Relaxed structures from a DFT study of these cases:
- MoCl5 adsorbed on a full inhibitor layer of aniline (bound by aniline + OH* → C6H6N* + H2O; 4.9 per nm²) on hydroxylated wurtzite ZnO(0001), with 5.6 bridging OH per nm²
- the reaction [C6H5N]H* + MoCl5 → [C6H5N]MoCl4* + HCl at a full inhibitor layer of aniline (bound by aniline + OH* → C6H6N* + H2O; 4.9 per nm²) on hydroxylated wurtzite ZnO(0001), with 5.6 bridging OH per nm²
- the reaction MoCl5 → MoCl4* + Cl* at a full inhibitor layer of aniline (bound by aniline + OH* → C6H6N* + H2O; 4.9 per nm²) on hydroxylated wurtzite ZnO(0001), with 5.6 bridging OH per nm²
- MoCl5 adsorbed on a full inhibitor layer of aniline (bound by aniline + OH* → C6H6N* + H2O; 4.9 per nm²), less one molecule per cell, on hydroxylated wurtzite ZnO(0001), with 5.6 bridging OH per nm²
- the reaction MoCl5 → MoCl4* + Cl* at a full inhibitor layer of aniline (bound by aniline + OH* → C6H6N* + H2O; 4.9 per nm²), less one molecule per cell, on hydroxylated wurtzite ZnO(0001), with 5.6 bridging OH per nm²
- the reaction [C6H6N]* + MoCl5 → Cl* + [C6H6N]MoCl4 at a full inhibitor layer of aniline (bound by aniline + OH* → C6H6N* + H2O; 4.9 per nm²), less one molecule per cell, on hydroxylated wurtzite ZnO(0001), with 5.6 bridging OH per nm²

They can include metastable forms and reference structures, such as a clean host or a free molecule. Learned potentials proposed many of the starting structures, and made any amorphous part.

A slab (C36Cl5H46MoN6O66Zn64, net moment 1 μB), relaxed in r2SCAN+rVV10 with the first 72 atoms held:
224
Lattice="12.9027 0 0 -6.4513 11.174 0 0 0 32.5" pbc="T T F"
H -0.041 1.796 6
H 6.411 1.796 6
H -1.653 4.59 6
H 4.798 4.59 6
H -3.266 7.383 6
H 3.185 7.383 6
H -4.879 10.177 6
H 1.572 10.177 6
O -0.044 1.796 6.964
O 3.194 1.811 6.997
O 6.407 1.796 6.964
O 9.645 1.811 6.997
O -1.657 4.589 6.964
O 1.581 4.605 6.997
O 4.794 4.589 6.964
O 8.033 4.605 6.997
O -3.27 7.383 6.964
O -0.032 7.398 6.997
O 3.182 7.383 6.964
O 6.42 7.398 6.997
O -4.883 10.176 6.964
O -1.644 10.192 6.997
O 1.569 10.176 6.964
O 4.807 10.192 6.997
Zn 4.696 0.817 7.592
Zn 11.148 0.817 7.592
Zn 1.662 0.919 7.625
Zn 8.113 0.919 7.625
Zn 3.084 3.61 7.592
Zn 9.535 3.61 7.592
Zn 0.049 3.712 7.625
Zn 6.5 3.712 7.625
Zn 1.471 6.404 7.592
Zn 7.922 6.404 7.592
Zn -1.564 6.506 7.625
Zn 4.887 6.506 7.625
Zn -0.142 9.197 7.592
Zn 6.309 9.197 7.592
Zn -3.177 9.299 7.625
Zn 3.275 9.299 7.625
O 1.54 0.836 9.559
O 7.991 0.836 9.559
O 4.808 0.884 9.586
O 11.26 0.884 9.586
O -0.073 3.629 9.559
O 6.379 3.629 9.559
O 3.196 3.677 9.586
O 9.647 3.677 9.586
O -1.686 6.423 9.559
O 4.766 6.423 9.559
O 1.583 6.471 9.586
O 8.034 6.471 9.586
O -3.298 9.216 9.559
O 3.153 9.216 9.559
O -0.03 9.264 9.586
O 6.421 9.264 9.586
Zn 3.163 1.796 10.166
Zn 9.615 1.796 10.166
Zn 1.551 4.59 10.166
Zn 8.002 4.59 10.166
Zn -0.062 7.383 10.166
Zn 6.389 7.383 10.166
Zn -1.675 10.177 10.166
Zn 4.776 10.177 10.166
Zn -0.034 1.787 10.272
Zn 6.417 1.787 10.272
Zn -1.647 4.58 10.272
Zn 4.804 4.58 10.272
Zn -3.26 7.374 10.272
Zn 3.191 7.374 10.272
Zn -4.873 10.168 10.272
Zn 1.578 10.168 10.272
O 9.557 1.815 12.093
O 1.493 4.61 12.146
O -0.041 7.346 12.141
O 6.344 7.413 12.147
O 4.83 10.214 12.136
O -0.016 1.812 12.224
O 3.18 1.788 12.167
O 6.401 1.802 12.217
O 4.779 4.524 12.21
O -1.677 4.568 12.212
O 7.955 4.607 12.162
O -3.28 7.362 12.228
O 3.257 7.385 12.195
O -1.662 10.149 12.214
O 1.587 10.085 12.193
O -4.858 10.188 12.235
Zn 8.021 0.802 12.738
Zn 11.188 0.918 12.704
Zn 4.788 0.87 12.817
Zn 3.095 3.67 12.789
Zn 9.576 3.653 12.775
Zn -1.633 6.432 12.83
Zn 1.617 6.473 12.785
Zn 7.938 6.474 12.785
Zn -0.032 9.177 12.819
Zn 3.261 9.25 12.825
Zn 1.589 0.88 12.897
Zn -0.065 3.668 12.918
Zn 6.399 3.654 12.915
Zn 4.815 6.379 12.866
Zn -3.288 9.213 12.876
Zn 6.404 9.255 12.856
O 7.99 0.622 14.632
O 11.018 1.092 14.615
O 9.509 3.649 14.721
O 2.918 3.73 14.731
O 1.813 6.636 14.713
O 7.82 6.584 14.747
O 4.869 0.839 14.838
O 4.825 6.167 14.8
O -1.603 6.444 14.78
O -0.036 9.101 14.824
O 3.399 9.325 14.761
O 6.452 9.319 14.829
O 1.625 0.937 14.873
O 6.409 3.627 14.908
O -0.163 3.66 14.89
O -3.263 9.148 14.895
Zn -1.625 10.116 15.139
Zn 4.888 10.461 15.341
Zn -0.159 1.738 15.384
Zn 6.581 1.718 15.447
Zn 9.389 1.824 15.425
Zn 7.996 4.716 15.386
Zn -3.311 7.235 15.386
Zn 3.432 7.462 15.44
Zn 1.657 10.021 15.418
Zn 3.233 1.88 15.467
Zn 4.635 4.35 15.522
Zn -1.861 4.607 15.509
Zn 1.432 4.774 15.452
Zn 0.07 7.242 15.473
Zn 6.219 7.427 15.499
Zn -4.851 10.219 15.582
O 9.416 5.598 16.594
O 12.121 0.441 16.799
N 4.798 7.906 16.947
N 7.954 1.785 16.99
N 4.229 2.798 16.983
N 0.581 5.864 16.951
H 5.005 8.9 17.047
H 5.162 2.424 17.149
H -0.371 3.348 17.145
H 8.126 0.805 17.225
H 8.203 7.974 17.21
H -0.557 10.738 17.155
N 1.85 9.654 17.31
H 12.824 0.067 17.35
H 6.835 4.212 17.389
H 1.657 3.32 17.486
H 1.25 6.396 17.509
N -4.563 10.582 17.475
H 3.555 5.629 17.646
H 9.492 5.566 17.556
H 2.729 9.268 17.637
C -0.909 4.073 17.742
H 1.982 0.366 17.807
C -0.435 5.395 17.816
C -0.371 10.196 18.086
C 7.745 2.441 18.223
C 3.573 2.703 18.235
C -4.694 8.312 18.246
C 7.142 3.703 18.301
C 4.555 7.443 18.26
C 0.905 9.62 18.289
C 2.208 2.985 18.361
H 10.684 2.574 18.542
C 3.871 6.244 18.49
C -4.634 9.696 18.506
C -1.913 3.614 18.597
C -1.016 6.245 18.761
H -0.668 7.27 18.837
H -2.286 10.661 18.901
H 8.103 6.336 19.039
C -1.328 10.194 19.084
H 5.471 9.142 19.21
H 5.304 1.997 19.3
C 8.147 7.392 19.271
H 8.524 0.816 19.397
C 8.055 1.794 19.431
C 4.257 2.265 19.376
C 4.932 8.212 19.368
C 6.814 4.27 19.528
C -2.465 4.466 19.538
C 1.562 2.88 19.589
H 6.285 5.214 19.555
C -1.994 5.779 19.623
C 1.163 9.051 19.56
H 0.511 3.125 19.673
H 2.135 8.6 19.742
C 3.575 5.83 19.784
H 3.036 4.906 19.941
C -4.653 10.103 19.862
H -4.61 11.163 20.089
H 9.675 4.111 20.218
C -1.054 9.628 20.328
H -2.396 6.453 20.37
C 3.611 2.161 20.599
C 8.137 7.805 20.602
C 0.204 9.066 20.555
C 7.742 2.369 20.654
C 2.263 2.479 20.722
C 7.11 3.609 20.712
C 4.639 7.794 20.658
C 3.959 6.601 20.876
C -4.716 9.17 20.882
H -1.804 9.625 21.108
H 8.093 7.078 21.404
H 4.175 1.824 21.462
H 4.945 8.41 21.495
H 0.421 8.615 21.516
H 7.991 1.842 21.567
H 1.753 2.417 21.675
H 6.839 4.046 21.664
Cl 0.574 5.598 21.872
H 3.718 6.277 21.88
H -4.721 9.509 21.912
Cl -0.868 2.897 22.832
Cl 9.531 4.899 22.871
Mo -1.153 5.182 23.29
Cl -1.578 7.493 23.315
Cl -0.578 5.048 25.427

A slab (C36Cl5H46MoN6O66Zn64, net moment 1 μB), relaxed in r2SCAN+rVV10 with the first 72 atoms held:
224
Lattice="12.9027 0 0 -6.4513 11.174 0 0 0 32.5" pbc="T T F"
H -0.041 1.796 6
H 6.411 1.796 6
H -1.653 4.59 6
H 4.798 4.59 6
H -3.266 7.383 6
H 3.185 7.383 6
H -4.879 10.177 6
H 1.572 10.177 6
O -0.044 1.796 6.964
O 3.194 1.811 6.997
O 6.407 1.796 6.964
O 9.645 1.811 6.997
O -1.657 4.589 6.964
O 1.581 4.605 6.997
O 4.794 4.589 6.964
O 8.033 4.605 6.997
O -3.27 7.383 6.964
O -0.032 7.398 6.997
O 3.182 7.383 6.964
O 6.42 7.398 6.997
O -4.883 10.176 6.964
O -1.644 10.192 6.997
O 1.569 10.176 6.964
O 4.807 10.192 6.997
Zn 4.696 0.817 7.592
Zn 11.148 0.817 7.592
Zn 1.662 0.919 7.625
Zn 8.113 0.919 7.625
Zn 3.084 3.61 7.592
Zn 9.535 3.61 7.592
Zn 0.049 3.712 7.625
Zn 6.5 3.712 7.625
Zn 1.471 6.404 7.592
Zn 7.922 6.404 7.592
Zn -1.564 6.506 7.625
Zn 4.887 6.506 7.625
Zn -0.142 9.197 7.592
Zn 6.309 9.197 7.592
Zn -3.177 9.299 7.625
Zn 3.275 9.299 7.625
O 1.54 0.836 9.559
O 7.991 0.836 9.559
O 4.808 0.884 9.586
O 11.26 0.884 9.586
O -0.073 3.629 9.559
O 6.379 3.629 9.559
O 3.196 3.677 9.586
O 9.647 3.677 9.586
O -1.686 6.423 9.559
O 4.766 6.423 9.559
O 1.583 6.471 9.586
O 8.034 6.471 9.586
O -3.298 9.216 9.559
O 3.153 9.216 9.559
O -0.03 9.264 9.586
O 6.421 9.264 9.586
Zn 3.163 1.796 10.166
Zn 9.615 1.796 10.166
Zn 1.551 4.59 10.166
Zn 8.002 4.59 10.166
Zn -0.062 7.383 10.166
Zn 6.389 7.383 10.166
Zn -1.675 10.177 10.166
Zn 4.776 10.177 10.166
Zn -0.034 1.787 10.272
Zn 6.417 1.787 10.272
Zn -1.647 4.58 10.272
Zn 4.804 4.58 10.272
Zn -3.26 7.374 10.272
Zn 3.191 7.374 10.272
Zn -4.873 10.168 10.272
Zn 1.578 10.168 10.272
O 9.556 1.815 12.093
O 1.49 4.612 12.145
O -0.038 7.347 12.142
O 6.345 7.414 12.148
O 4.828 10.213 12.135
O -0.017 1.81 12.225
O 3.178 1.786 12.167
O 6.402 1.801 12.215
O 4.777 4.524 12.207
O -1.678 4.568 12.212
O 7.957 4.609 12.16
O -3.281 7.365 12.229
O 3.254 7.385 12.197
O -1.661 10.145 12.215
O 1.586 10.088 12.192
O -4.858 10.186 12.235
Zn 8.021 0.803 12.745
Zn 11.186 0.917 12.705
Zn 4.789 0.868 12.811
Zn 3.093 3.67 12.785
Zn 9.575 3.652 12.776
Zn -1.632 6.434 12.823
Zn 1.617 6.472 12.795
Zn 7.939 6.475 12.785
Zn -0.028 9.176 12.825
Zn 3.258 9.251 12.823
Zn 1.588 0.877 12.899
Zn -0.066 3.666 12.919
Zn 6.398 3.655 12.91
Zn 4.815 6.38 12.863
Zn -3.288 9.216 12.88
Zn 6.402 9.257 12.857
O 7.988 0.624 14.64
O 11.012 1.09 14.614
O 2.91 3.729 14.724
O 9.508 3.65 14.723
O 1.811 6.633 14.726
O 4.872 0.835 14.83
O 4.824 6.169 14.796
O -1.604 6.448 14.773
O 7.828 6.585 14.75
O -0.028 9.098 14.834
O 3.39 9.328 14.759
O 6.448 9.322 14.828
O 1.621 0.93 14.878
O 6.409 3.632 14.895
O -0.168 3.654 14.891
O -3.264 9.157 14.905
Zn -1.618 10.114 15.136
Zn 4.876 10.457 15.348
Zn -0.163 1.728 15.382
Zn 6.579 1.726 15.445
Zn 9.386 1.825 15.435
Zn 3.238 1.876 15.448
Zn 8.001 4.718 15.387
Zn -3.307 7.243 15.386
Zn 3.438 7.47 15.437
Zn 1.66 10.027 15.437
Zn 4.631 4.353 15.514
Zn -1.863 4.614 15.501
Zn 1.428 4.765 15.457
Zn 0.066 7.234 15.478
Zn 6.227 7.425 15.498
Zn -4.86 10.214 15.595
O 9.439 5.611 16.599
O 12.091 0.446 16.801
N 4.826 7.906 16.937
N 7.943 1.821 16.995
N 4.234 2.801 16.956
N 0.573 5.847 16.963
H 5.171 2.446 17.148
H -0.51 3.372 17.081
H 5.048 8.891 17.077
H -0.547 10.752 17.114
H 8.113 0.851 17.269
H 6.828 4.264 17.261
H -4.582 7.968 17.295
N 1.865 9.7 17.333
H 12.761 0.072 17.391
H 1.613 3.149 17.371
H 3.41 5.705 17.524
H 1.255 6.389 17.495
N -4.617 10.589 17.494
H 9.508 5.556 17.56
H 2.746 9.337 17.68
H 1.881 0.383 17.807
C -0.961 4.091 17.754
C -0.399 5.374 17.871
C -0.376 10.227 18.057
C 7.721 2.534 18.195
C 3.555 2.722 18.194
C 7.137 3.807 18.201
C 4.559 7.392 18.228
C 2.172 2.919 18.277
C -4.601 8.335 18.321
C 0.905 9.677 18.3
C 3.775 6.247 18.399
C -4.645 9.727 18.544
H 10.601 2.622 18.561
C -1.925 3.635 18.658
H -2.316 10.676 18.817
C -0.843 6.184 18.923
H -0.429 7.18 19.033
C -1.359 10.22 19.028
H 8.379 6.382 19.182
H 5.302 2.17 19.321
H 5.625 8.948 19.26
C 7.995 1.944 19.44
C 4.241 2.383 19.368
C 6.814 4.455 19.387
H 6.307 5.412 19.353
C 8.332 7.446 19.373
C 5.009 8.062 19.371
H 8.439 0.953 19.481
C 1.51 2.844 19.498
H 0.442 3.008 19.545
C 1.147 9.144 19.587
C -2.343 4.446 19.698
C 3.437 5.798 19.67
H 2.811 4.924 19.779
C -1.779 5.718 19.83
H 2.129 8.741 19.814
C -4.704 10.174 19.888
H 1.705 0.065 20.088
C -1.109 9.666 20.284
Cl 11.56 0.387 20.417
H 9.826 4.09 20.408
C 3.58 2.314 20.584
C 7.679 2.595 20.626
C 7.087 3.855 20.609
H -2.081 6.364 20.646
C 4.676 7.608 20.639
C 0.153 9.143 20.552
C 2.215 2.566 20.664
C 8.283 7.901 20.692
C 3.885 6.476 20.798
C -4.701 9.272 20.936
H -1.882 9.67 21.041
H 4.141 2.058 21.475
H 6.815 4.351 21.534
H 8.29 7.194 21.513
H 5.031 8.15 21.507
H 0.375 8.735 21.531
H 7.893 2.097 21.564
H 1.696 2.515 21.61
H 3.612 6.128 21.786
H -4.763 9.646 21.951
Cl 2.472 10.82 22.213
Mo 11.137 0.313 22.636
Cl 0.457 0.875 23.153
Cl 10.408 2.215 23.59
Cl 4.949 9.617 23.879

A slab (C36Cl5H46MoN6O66Zn64, net moment 3 μB), relaxed in r2SCAN+rVV10 with the first 72 atoms held:
224
Lattice="12.9027 0 0 -6.4513 11.174 0 0 0 32.5" pbc="T T F"
H -0.041 1.796 6
H 6.411 1.796 6
H -1.653 4.59 6
H 4.798 4.59 6
H -3.266 7.383 6
H 3.185 7.383 6
H -4.879 10.177 6
H 1.572 10.177 6
O -0.044 1.796 6.964
O 3.194 1.811 6.997
O 6.407 1.796 6.964
O 9.645 1.811 6.997
O -1.657 4.589 6.964
O 1.581 4.605 6.997
O 4.794 4.589 6.964
O 8.033 4.605 6.997
O -3.27 7.383 6.964
O -0.032 7.398 6.997
O 3.182 7.383 6.964
O 6.42 7.398 6.997
O -4.883 10.176 6.964
O -1.644 10.192 6.997
O 1.569 10.176 6.964
O 4.807 10.192 6.997
Zn 4.696 0.817 7.592
Zn 11.148 0.817 7.592
Zn 1.662 0.919 7.625
Zn 8.113 0.919 7.625
Zn 3.084 3.61 7.592
Zn 9.535 3.61 7.592
Zn 0.049 3.712 7.625
Zn 6.5 3.712 7.625
Zn 1.471 6.404 7.592
Zn 7.922 6.404 7.592
Zn -1.564 6.506 7.625
Zn 4.887 6.506 7.625
Zn -0.142 9.197 7.592
Zn 6.309 9.197 7.592
Zn -3.177 9.299 7.625
Zn 3.275 9.299 7.625
O 1.54 0.836 9.559
O 7.991 0.836 9.559
O 4.808 0.884 9.586
O 11.26 0.884 9.586
O -0.073 3.629 9.559
O 6.379 3.629 9.559
O 3.196 3.677 9.586
O 9.647 3.677 9.586
O -1.686 6.423 9.559
O 4.766 6.423 9.559
O 1.583 6.471 9.586
O 8.034 6.471 9.586
O -3.298 9.216 9.559
O 3.153 9.216 9.559
O -0.03 9.264 9.586
O 6.421 9.264 9.586
Zn 3.163 1.796 10.166
Zn 9.615 1.796 10.166
Zn 1.551 4.59 10.166
Zn 8.002 4.59 10.166
Zn -0.062 7.383 10.166
Zn 6.389 7.383 10.166
Zn -1.675 10.177 10.166
Zn 4.776 10.177 10.166
Zn -0.034 1.787 10.272
Zn 6.417 1.787 10.272
Zn -1.647 4.58 10.272
Zn 4.804 4.58 10.272
Zn -3.26 7.374 10.272
Zn 3.191 7.374 10.272
Zn -4.873 10.168 10.272
Zn 1.578 10.168 10.272
O 9.621 1.746 12.135
O 1.509 4.633 12.141
O 7.938 4.59 12.139
O 6.334 7.365 12.12
O 3.198 1.807 12.156
O 6.459 1.767 12.227
O 0.001 1.853 12.228
O 4.774 4.49 12.205
O -1.676 4.608 12.206
O -3.284 7.363 12.217
O -0.055 7.398 12.154
O 3.243 7.382 12.197
O 1.547 10.109 12.224
O -4.875 10.197 12.227
O -1.673 10.159 12.171
O 4.777 10.203 12.151
Zn 9.576 3.642 12.663
Zn 6.382 9.218 12.74
Zn 4.802 0.855 12.816
Zn 11.274 0.897 12.762
Zn 3.086 3.674 12.826
Zn 4.795 6.35 12.829
Zn 1.583 6.496 12.792
Zn 7.95 6.462 12.751
Zn 3.193 9.233 12.848
Zn 8.049 0.791 12.856
Zn 1.614 0.9 12.854
Zn 6.392 3.62 12.907
Zn -0.057 3.724 12.897
Zn -1.631 6.473 12.859
Zn -3.26 9.228 12.855
Zn -0.088 9.221 12.913
O 9.509 3.591 14.586
O 7.818 6.533 14.703
O 1.744 6.654 14.716
O 6.384 9.21 14.694
O 8.149 0.66 14.822
O 1.669 0.94 14.839
O 4.88 0.887 14.776
O 11.372 0.958 14.752
O 2.872 3.733 14.771
O 4.798 6.105 14.752
O -1.62 6.496 14.814
O -3.332 9.144 14.822
O 3.281 9.248 14.808
O 6.414 3.59 14.894
O -0.169 3.799 14.873
O -0.138 9.207 14.909
Zn 4.86 10.277 15.23
Zn 9.657 1.778 15.312
Zn 8.012 4.653 15.301
Zn -4.886 10.188 15.313
Zn 0.057 1.93 15.411
Zn -1.899 4.614 15.417
Zn -3.369 7.261 15.386
Zn 6.229 7.344 15.438
Zn 3.432 7.367 15.436
Zn 6.565 1.69 15.468
Zn 3.283 1.881 15.462
Zn 4.632 4.317 15.531
Zn 1.394 4.841 15.508
Zn -1.729 10.192 15.525
Zn 0.028 7.331 15.564
Zn 1.579 9.994 15.593
O 9.414 5.522 16.517
N 4.897 7.743 16.934
N 4.248 2.835 17.021
H 5.148 2.366 17.115
N 0.788 6.131 17.076
H 1.659 6.661 17.127
H 5.052 8.743 17.053
H -2.295 7.961 17.241
Cl 10.485 2.805 17.271
H 6.726 4.177 17.257
Cl -5.929 10.515 17.342
N -2.514 10.616 17.251
N 7.1 1.549 17.368
O 0.303 2.209 17.446
H 2.756 8.811 17.394
N 1.793 9.14 17.38
H 9.268 5.387 17.459
H 3.957 0.397 17.591
H 7.304 0.604 17.685
H 1.218 2.034 17.73
Cl 3.918 10.964 17.699
H 1.972 4.003 17.86
H 3.878 5.433 17.876
H -1.534 5.163 18.04
C -2.875 8.37 18.072
C 7.179 3.826 18.181
C -2.973 9.769 18.214
H -0.59 9.921 18.178
C 7.394 2.436 18.349
C 3.704 2.816 18.324
C 5.01 7.22 18.251
C 0.38 6.037 18.426
Mo 11.967 1.204 18.613
C 2.48 3.418 18.621
C 4.423 6.013 18.618
C 1.433 9.427 18.673
C -0.86 5.533 18.8
H -3.242 6.457 18.943
H 6.171 8.877 18.973
C 0.128 9.842 18.982
H 7.244 5.776 19.052
C -3.339 7.523 19.062
H 5.31 1.661 19.187
C 7.442 4.72 19.199
H 2.22 6.843 19.175
C 5.68 7.954 19.239
C 4.366 2.154 19.374
C 1.237 6.484 19.442
C -3.546 10.248 19.413
H 2.776 0.141 19.534
C 7.868 2.001 19.613
H 3.367 8.989 19.552
C 2.356 9.328 19.747
H 8.045 0.943 19.769
C 1.904 3.31 19.884
C 4.465 5.579 19.939
H 0.942 3.772 20.067
C -1.243 5.523 20.135
H 3.984 4.654 20.213
Cl 11.182 2.517 20.297
C -3.854 8.015 20.252
C -0.241 10.136 20.282
C 7.898 4.267 20.437
H -2.223 5.146 20.399
C -3.94 9.393 20.42
Cl 6.255 11.063 20.367
H -1.264 10.427 20.486
C 3.815 2.092 20.645
C 8.093 2.901 20.633
C 5.698 7.531 20.557
C 0.861 6.459 20.772
C 2.568 2.647 20.909
C 5.083 6.339 20.92
H -4.175 7.335 21.031
C 1.989 9.653 21.036
C -0.395 5.987 21.131
H 8.067 4.97 21.244
H 6.193 8.15 21.297
H -4.342 9.808 21.337
C 0.684 10.057 21.322
H 4.362 1.574 21.426
H 1.555 6.818 21.523
H 8.442 2.534 21.591
H 2.726 9.579 21.828
H 2.118 2.572 21.891
H 5.086 5.998 21.948
H -0.709 5.976 22.168
H 0.391 10.297 22.336

A slab (C36Cl5H46MoN6O66Zn64, net moment 1 μB), relaxed in r2SCAN+rVV10 with the first 72 atoms held:
224
Lattice="12.9027 0 0 -6.4513 11.174 0 0 0 32.5" pbc="T T F"
H -0.041 1.796 6
H 6.411 1.796 6
H -1.653 4.59 6
H 4.798 4.59 6
H -3.266 7.383 6
H 3.185 7.383 6
H -4.879 10.177 6
H 1.572 10.177 6
O -0.044 1.796 6.964
O 3.194 1.811 6.997
O 6.407 1.796 6.964
O 9.645 1.811 6.997
O -1.657 4.589 6.964
O 1.581 4.605 6.997
O 4.794 4.589 6.964
O 8.033 4.605 6.997
O -3.27 7.383 6.964
O -0.032 7.398 6.997
O 3.182 7.383 6.964
O 6.42 7.398 6.997
O -4.883 10.176 6.964
O -1.644 10.192 6.997
O 1.569 10.176 6.964
O 4.807 10.192 6.997
Zn 4.696 0.817 7.592
Zn 11.148 0.817 7.592
Zn 1.662 0.919 7.625
Zn 8.113 0.919 7.625
Zn 3.084 3.61 7.592
Zn 9.535 3.61 7.592
Zn 0.049 3.712 7.625
Zn 6.5 3.712 7.625
Zn 1.471 6.404 7.592
Zn 7.922 6.404 7.592
Zn -1.564 6.506 7.625
Zn 4.887 6.506 7.625
Zn -0.142 9.197 7.592
Zn 6.309 9.197 7.592
Zn -3.177 9.299 7.625
Zn 3.275 9.299 7.625
O 1.54 0.836 9.559
O 7.991 0.836 9.559
O 4.808 0.884 9.586
O 11.26 0.884 9.586
O -0.073 3.629 9.559
O 6.379 3.629 9.559
O 3.196 3.677 9.586
O 9.647 3.677 9.586
O -1.686 6.423 9.559
O 4.766 6.423 9.559
O 1.583 6.471 9.586
O 8.034 6.471 9.586
O -3.298 9.216 9.559
O 3.153 9.216 9.559
O -0.03 9.264 9.586
O 6.421 9.264 9.586
Zn 3.163 1.796 10.166
Zn 9.615 1.796 10.166
Zn 1.551 4.59 10.166
Zn 8.002 4.59 10.166
Zn -0.062 7.383 10.166
Zn 6.389 7.383 10.166
Zn -1.675 10.177 10.166
Zn 4.776 10.177 10.166
Zn -0.034 1.787 10.272
Zn 6.417 1.787 10.272
Zn -1.647 4.58 10.272
Zn 4.804 4.58 10.272
Zn -3.26 7.374 10.272
Zn 3.191 7.374 10.272
Zn -4.873 10.168 10.272
Zn 1.578 10.168 10.272
O 9.617 1.739 12.133
O 1.495 4.644 12.14
O 7.928 4.579 12.134
O 6.332 7.382 12.123
O 3.181 1.805 12.165
O 6.445 1.76 12.227
O -0.002 1.851 12.229
O 4.773 4.504 12.205
O -1.673 4.598 12.204
O -3.29 7.334 12.206
O -0.061 7.407 12.156
O 3.245 7.397 12.201
O 1.557 10.1 12.235
O -4.865 10.213 12.211
O -1.667 10.158 12.163
O 4.811 10.196 12.167
Zn 9.575 3.64 12.649
Zn 7.935 6.453 12.743
Zn 4.785 0.849 12.813
Zn 8.041 0.79 12.847
Zn 11.274 0.897 12.768
Zn 3.079 3.683 12.796
Zn 4.799 6.365 12.836
Zn 1.583 6.509 12.78
Zn -3.271 9.216 12.808
Zn 6.431 9.224 12.789
Zn 1.596 0.891 12.891
Zn 6.383 3.614 12.901
Zn -0.059 3.711 12.908
Zn -1.63 6.464 12.851
Zn -0.093 9.227 12.923
Zn 3.22 9.247 12.864
O 9.497 3.592 14.569
O 2.868 3.775 14.739
O 7.775 6.497 14.691
O 1.736 6.689 14.707
O -3.318 9.066 14.734
O 6.526 9.22 14.742
O 8.123 0.671 14.817
O 4.842 0.868 14.78
O 11.344 0.973 14.759
O 4.793 6.134 14.763
O -1.612 6.472 14.807
O 3.34 9.294 14.839
O 1.63 0.953 14.875
O 6.391 3.571 14.89
O -0.171 3.792 14.887
O -0.16 9.231 14.935
Zn 4.971 10.281 15.228
Zn 9.637 1.781 15.291
Zn 7.993 4.634 15.286
Zn -3.395 7.22 15.317
Zn 3.246 1.922 15.406
Zn -1.909 4.601 15.419
Zn 3.418 7.389 15.447
Zn 6.533 1.674 15.472
Zn 0.021 1.929 15.491
Zn 4.627 4.329 15.509
Zn 1.381 4.862 15.474
Zn 0.008 7.342 15.55
Zn 6.219 7.372 15.458
Zn -4.735 10.224 15.516
Zn -1.81 10.173 15.493
Zn 1.59 10.006 15.56
O 9.391 5.521 16.496
N 4.21 2.816 16.977
N 4.834 7.755 16.968
N -3.107 10.54 16.994
H 5.093 2.313 17.062
N 0.802 6.175 17.067
H 1.699 6.66 17.088
H 4.944 8.761 17.08
H -2.505 7.927 17.199
Cl 10.401 2.866 17.256
H 6.793 4.151 17.252
Cl 6.387 10.651 17.251
H 3.355 0.318 17.355
N 7.009 1.511 17.386
H 9.245 5.408 17.441
N 1.747 9.193 17.375
O 0.206 2.297 17.527
H 2.729 8.958 17.498
H 7.173 0.56 17.705
H 4.236 5.268 17.819
H 1.116 2.163 17.853
H 2.034 4.107 17.899
H -0.803 9.759 17.865
C -3.122 8.319 18.009
H -1.573 5.44 18.086
C -3.398 9.689 18.067
C 7.168 3.781 18.203
C 3.653 2.743 18.271
C 4.93 7.248 18.291
Cl 10.037 0.04 18.355
C 7.274 2.384 18.39
C 0.437 6.091 18.425
C 2.492 3.437 18.619
C 4.579 5.936 18.605
C 1.189 9.377 18.6
C -0.176 9.707 18.748
Mo 11.807 1.412 18.754
C -0.84 5.717 18.835
H 5.123 1.355 19.014
H -3.268 6.425 18.985
H 7.343 5.73 19.058
H 2.38 6.68 19.115
C -3.483 7.478 19.051
H 5.653 9.1 19.126
C 7.458 4.665 19.223
C -3.998 10.175 19.235
H 2.23 0.057 19.31
C 4.244 1.934 19.258
C 5.354 8.083 19.336
C 1.374 6.42 19.415
C 7.621 1.93 19.69
H 3.002 8.974 19.713
C 1.966 9.276 19.79
H 7.678 0.864 19.872
C 1.925 3.304 19.885
C 4.629 5.479 19.917
C -0.715 9.945 19.998
H 1.006 3.83 20.109
H 4.36 4.456 20.137
H -1.769 10.166 20.085
C -1.171 5.725 20.182
C -4.051 7.975 20.211
C -4.285 9.339 20.3
Cl 11.053 2.804 20.381
Cl 12.671 0.181 20.513
C 3.708 1.85 20.533
C 7.825 4.197 20.483
H -2.173 5.456 20.485
C 5.389 7.628 20.644
C 7.882 2.822 20.707
C 1.05 6.39 20.759
C 2.535 2.524 20.857
C 5.021 6.322 20.947
H 8.6 7.311 21.029
C 1.428 9.565 21.024
C 0.081 9.9 21.142
C -0.236 6.058 21.155
H -4.714 9.761 21.2
H 4.202 1.225 21.269
H 8.027 4.895 21.286
H 5.707 8.312 21.424
H 1.81 6.641 21.49
H 8.148 2.443 21.687
H 2.089 2.43 21.838
H 2.059 9.502 21.904
H 5.047 5.957 21.967
H -0.354 10.102 22.114
H -0.512 6.049 22.203
